DFT results

rhombohedral In4PAsSb2 [R3m]
functional: PET-OMat-S (machine-learned potential)
formation energy: -0.13 eV per atom

trigonal ordered BiTe0.5Se0.5 [P3m1]
functional: rVV10
remark: doubtful: it includes the strain energy of another functional's geometry
formation energy: -0.23 eV per atom